Simulation summary

Compound & Theory & Remark & Result \\
\hline
Immm Na2PtO2(010) on P-3m1 ZrS2(0001) & r²SCAN+rVV10 with HSE06 band edges & - & valence offset (film less substrate) 0.622 eV; conduction offset (film less substrate) 2.14 eV \\
tetragonal CoSn2(110) grown on orthorhombic PdGe(101) & r²SCAN+rVV10 & - & work of separation 2.02 J/m²; shortest distance across 2.29 Å; contact potential -0.392 eV \\
hexagonal Ti2AlC(0001) grown on cubic ZnSe(110), lattice match 2 & r²SCAN+rVV10 & this method failed a lab check: work of separation & work of separation 2.70 J/m² \\
orthorhombic InGaN2(100) [wurtzite (11-20)] grown on cubic CaS(100) & r²SCAN+rVV10 & - & work of separation 1.95 J/m²; shortest distance across 2.36 Å; interface dipole 0.906 eV \\
hexagonal BeO(10-10) grown on TiO2(110) [P4_2/mnm], lattice match 2 & r²SCAN+rVV10 & - & work of separation 0.354 J/m²; shortest distance across 1.87 Å; interface dipole 1.04 eV \\
cubic SrMg(111) grown on rhombohedral RbSmO2(0001) & r²SCAN+rVV10 & - & shortest distance across 3.76 Å; interface dipole 1.34 eV \\
cubic YNiSb(110) covered by tetragonal SnO2(110) & r²SCAN+rVV10 with HSE06 band edges & - & valence offset (film less substrate) -3.29 eV; conduction offset (film less substrate) -0.834 eV \\
cubic Ag(100) grown on monoclinic ZrO2(110) & r²SCAN+rVV10 & - & shortest distance across 2.39 Å; interface dipole 0.728 eV \\
cubic KNiF3(110) grown on tetragonal SnO2(100) & r²SCAN+rVV10 & - & work of separation 1.61 J/m²; shortest distance across 2.01 Å; interface dipole -1.09 eV \\
P4/nmm SrTiN2(001) on I-42d CuInS2(110) & r²SCAN+rVV10 with HSE06 band edges & - & valence offset (film less substrate) 0.593 eV; conduction offset (film less substrate) 1.32 eV \\
tetragonal NbTe4(100) grown on cubic C(111) & r²SCAN+rVV10 & - & shortest distance across 2.20 Å \\
cubic Pt(100) grown on monoclinic TaON(111) & r²SCAN+rVV10 & this method failed a lab check: work of separation & work of separation 2.09 J/m² \\
1L-SbI3/1L-TiNBr & r²SCAN+rVV10 & - & binding energy 9.59 meV/Å²; spacing 3.64 Å; interface dipole -0.00556 eV \\
monoclinic ZrSe3(001) grown on hexagonal ZnO(11-20) & r²SCAN+rVV10 & - & work of separation 0.422 J/m²; shortest distance across 2.77 Å; interface dipole -0.791 eV \\
cubic ScSb(100)/monoclinic Bi2Se3O10(110), lattice match 2 & r²SCAN+rVV10 with HSE06 band edges & this method failed a lab check: a barrier's change between two metals on one substrate & electron barrier 0.683 eV; hole barrier 4.01 eV \\
a-ZrO2/Zr3Pt interface & r2SCAN & a learned potential made the glass & work function of the parted electrode 3.42 eV; unrelaxed work of separation 4.10 J/m² \\